Calculated properties

Compound; Space group; System; Theory; Remark; Peak relaxation-time-normalized power factor at 300 K [×10¹⁰ W/(m K² s)]; Peak relaxation-time-normalized power factor at 600 K [×10¹⁰ W/(m K² s)]; Peak relaxation-time-normalized power factor at 900 K [×10¹⁰ W/(m K² s)]
AcBr₃; P6₃/m; holes; r²SCAN + spin-orbit coupling; -; 10; 19; 23
Ag₂InGaTe₂Se₂; C2; electrons; HSE06 + spin-orbit coupling; -; 1.2; 3.3; 6.0
Hg₂Cr₂O₈·H₂O; C2/c; holes; r²SCAN + spin-orbit coupling; The holes are so heavy that they may hop rather than move in bands, which the calculation assumes; 8.5; 10; 9.7
La₄Se₇S; P1; electrons; r²SCAN + spin-orbit coupling; The undoped crystal's own electrons and holes change the coefficient by 10 μV/K or more up to 10¹⁹ per cm³ at 600 K and up to 10¹⁹ at 900 K, and the second set's often at heavier doping and lower temperature too. Those values, of which some even have their sign reversed, hang on the gap, and on giving electrons and holes the same relaxation time. r2SCAN usually makes a gap too narrow; 2.8; 7.7; 13
AgCu₂AsS₄; I-42m; electrons; r²SCAN + spin-orbit coupling; The undoped crystal's own electrons and holes change the coefficient by 10 μV/K or more up to 10¹⁸ per cm³ at 600 K and up to 10¹⁹ at 900 K, and the second set's often at heavier doping and lower temperature too. Those values hang on the gap, and on giving electrons and holes the same relaxation time. r2SCAN usually makes a gap too narrow. HSE06 gives these bands a gap of 1.21 eV; 6.0; 17; 28
InSb-I; -; electrons; HSE06 + spin-orbit coupling; -; 0.39; 2.2; 9.3
CaTiF6; Fm-3m; holes; r²SCAN + spin-orbit coupling; The holes are so heavy that they may hop rather than move in bands, which the calculation assumes; 27; 29; 28
Ba₂TeSe; R-3m; holes; r²SCAN + spin-orbit coupling; -; 6.4; 23; 38